Computed values

Calculations on Co22B6Sb (Fm-3m, cubic) with DFT-r2SCAN yield a plasma frequency of 2.63 eV, a Fermi velocity v_F (rms) of 2.22 ×10⁵ m/s, a bulk resistivity × electron mean free path of 21.8 ×10⁻¹⁶ Ω m² and a degree of transport spin polarisation of 74 %.
Calculations on Ta3Mn3C (I41md) with DFT-r2SCAN yield a plasma frequency of 1.36 eV, a Fermi velocity v_F (rms) of 1.70 ×10⁵ m/s, a bulk resistivity × electron mean free path of 49.4 ×10⁻¹⁶ Ω m², a smallest principal plasma frequency of 1.10 eV, a maximum plasma frequency of 1.48 eV and a ρ_0λ along the best axis of 42.7 ×10⁻¹⁶ Ω m².
Calculations on In12GeBi3 (P4/mmm, tetragonal) with DFT-r2SCAN yield a plasma frequency of 7.19 eV, a Fermi velocity v_F (rms) of 11.0 ×10⁵ m/s, a bulk resistivity × electron mean free path of 11.1 ×10⁻¹⁶ Ω m², a smallest principal plasma frequency of 7.09 eV, a maximum plasma frequency of 7.38 eV and a ρ_0λ along the best axis of 11.1 ×10⁻¹⁶ Ω m².
With DFT-r2SCAN, we obtain for Pd5Ge2 (C2/c, monoclinic) a plasma frequency of 3.25 eV, a Fermi velocity v_F (rms) of 4.53 ×10⁵ m/s, a bulk resistivity × electron mean free path of 23.0 ×10⁻¹⁶ Ω m², a smallest principal plasma frequency of 2.74 eV, a maximum plasma frequency of 3.52 eV and a ρ_0λ along the best axis of 19.7 ×10⁻¹⁶ Ω m².
Calculations on YPd2Sb2 (P4/nmm, tetragonal) with DFT-r2SCAN yield a plasma frequency of 3.07 eV, a Fermi velocity v_F (rms) of 3.60 ×10⁵ m/s, a bulk resistivity × electron mean free path of 21.3 ×10⁻¹⁶ Ω m², a smallest principal plasma frequency of 2.93 eV, a maximum plasma frequency of 3.14 eV and a ρ_0λ along the best axis of 19.2 ×10⁻¹⁶ Ω m².
With r2SCAN+rVV10, we obtain for RhV2S6 (C2/m) a plasma frequency of 2.24 eV, a Fermi velocity v_F (rms) of 2.81 ×10⁵ m/s, a bulk resistivity × electron mean free path of 31.0 ×10⁻¹⁶ Ω m², a smallest principal plasma frequency of 0.93 eV, a maximum plasma frequency of 3.42 eV and a ρ_0λ along the best axis of 13.8 ×10⁻¹⁶ Ω m².
With DFT-r2SCAN, we obtain for BaCo2GeP (I4mm, tetragonal) a plasma frequency of 3.50 eV, a Fermi velocity v_F (rms) of 4.66 ×10⁵ m/s, a bulk resistivity × electron mean free path of 20.0 ×10⁻¹⁶ Ω m², a smallest principal plasma frequency of 2.67 eV, a maximum plasma frequency of 3.85 eV and a ρ_0λ along the best axis of 16.3 ×10⁻¹⁶ Ω m².
With DFT-r2SCAN, we obtain for Ba2PdAg2 (C2/m, monoclinic) a plasma frequency of 2.93 eV, a Fermi velocity v_F (rms) of 4.53 ×10⁵ m/s, a bulk resistivity × electron mean free path of 27.8 ×10⁻¹⁶ Ω m², a smallest principal plasma frequency of 2.48 eV, a maximum plasma frequency of 3.60 eV and a ρ_0λ along the best axis of 18.8 ×10⁻¹⁶ Ω m².